1. tetragonal ordered Sn0.5Ge0.5Te [P4/mmm]: PBEsol enthalpy of formation -0.16 eV atom⁻¹
2. galena (PbS) [Fm-3m], (001) surface, 8.9 Å film: PBEsol theoretical E_gap 0.87 eV; vs expt.: bulk PbS (NaCl type, Fm-3m): band gap = 0.42 eV (300 K, direct)
3. HgZnSnSe2S2 [C2]: HSE06 (remark: doubtful: it includes the strain energy of another functional's geometry) energy of mixing ΔE_mix (reference states: HgZnSnS4 and HgZnSnSe4, both in space group I-4) 2.352 meV/atom
4. hexagonal boron nitride (BN) [P-6m2], two-dimensional crystal, 3 monolayers: revPBE ionization energy 5.67 eV
5. rhombohedral copper gallium disulfide (CuGaS2) [R-3m], point defect Hg_Ga, 1 in every 7 substituted: PBEsol N(E) within ~0.4 eV of E_F 0.379 states/eV per atom
6. bcc elemental iron [Im-3m], neutral point defect V_Fe, periodic cell with 32 atoms: r²SCAN N(E) within ~0.4 eV of E_F 0.753 states/eV per atom, DOS spin polarization near E_F -63.15 %, total spin moment m_s of the cell 82.91 μ_B, max. atomic spin moment m_s 2.884 μ_B
7. monoclinic ordered Hf0.5Ti0.5Si (010) surface [P2_1/m], 5.6 Å thick: PET-OMAD-S (machine-learned potential) surface energy per unit area 2.04 J/m^2
8. monoclinic Na3LiAl4O8 [C2], neutral point defect V_O (site 3 of 4), pure-element reservoirs, 32-atom supercell: PBE (remark: doubtful: it includes the strain energy of another functional's geometry) formation energy 5.99 eV
9. CuAu-ordered GaAs0.5P0.5: revPBE atomic volume 23.0 Å³ per atom
10. monoclinic CoNi3Si8 [C2/m], point defect Zn_Ni (site 2 of 2), 1 in every 9 substituted: LDA N(E) within ~0.4 eV of E_F 0.256 states/eV per atom
11. triclinic La8O4Se3S5 [P1]: PBEsol+D3(BJ) (remark: doubtful: it includes the strain energy of another functional's geometry) enthalpy of formation -2.74 eV atom⁻¹
12. BaAg2As2 [I4/mmm], (100) surface, 4.5 Å film: PBE (remark: doubtful: it includes the strain energy of another functional's geometry) surface energy per unit area 0.74 J/m^2
13. orthorhombic MgHf2O5 (010) surface [Cmcm], 10.3 Å thick: PW91 conduction band minimum below the vacuum level 3.60 eV
14. SnSSe [C2/m], sheet, 2 layers: PBE+D3(BJ) average nearest-neighbour interatomic distance 2.626 Å, thickness t measured between outermost atomic centres 9.189 Å, average interlayer spacing 5.942 Å
15. In3Ga2AlN6 [Cm], Cd substituting for In (site 1 of 3), 1 in 9: PBEsol (remark: doubtful: the moment doesn't fit the electron count, so bands are partly filled on this k-mesh) total spin moment m_s of the cell 0.719 μ_B, max. atomic spin moment m_s 0.109 μ_B
16. orthorhombic Ta2NbGe6 [C222], point defect As_Ge (next to 5 Ge, 3 Nb and 2 Ta), 1 in every 24 substituted: PBEsol N(E) within ~0.4 eV of E_F 0.349 states/eV per atom
17. MgHgSeTe [P3m1], (11-20) surface, 8.9 Å film: PBE (remark: doubtful: it includes the strain energy of another functional's geometry) surface energy per unit area 0.17 J/m^2
18. monoclinic ordered Mg0.5Zn0.5 (001) surface [C2/m], 4.6 Å thick: PBE average nearest-neighbour interatomic distance 2.779 Å, extent of the slab's atomic coordinates along the surface normal 2.933 Å, shortest interatomic distance d_min 2.684 Å
19. monoclinic BiSb5Te9 [Cm], two-dimensional crystal, 2 monolayers: r2SCAN+D3(BJ) average nearest-neighbour interatomic distance 3.025 Å, thickness t measured between outermost atomic centres 17.85 Å, average interlayer spacing 10.41 Å
20. tetragonal InBAs2 [P-4m2]: PBE atomic volume 20.9 Å³ per atom
21. trigonal lanthanum yttriate (LaYO3) [P3m1], (11-20) face, 5.7 Å thick: HSE06@PBE ionization energy 5.03 eV
22. lithium chloride (LiCl), (10-10)-oriented film, roughly 14 Å in thickness, outermost Cl sites occupied by I: PBE conduction band minimum below the vacuum level 2.20 eV
23. InCu7O4 [C2/m], neutral In-on-Cu antisite (site 2 of 4), 36-atom cell: r²SCAN theoretical largest eigenvalue gap in the neighborhood of the Fermi level 0.332 eV, theoretical ε(lowest unoccupied) − ε(highest occupied) 0.332 eV
24. trigonal Sc2CS (11-20) surface [P3m1], 5.6 Å thick: r2SCAN+rVV10 (remark: doubtful: it includes the strain energy of another functional's geometry) surface energy per unit area 1.08 J/m^2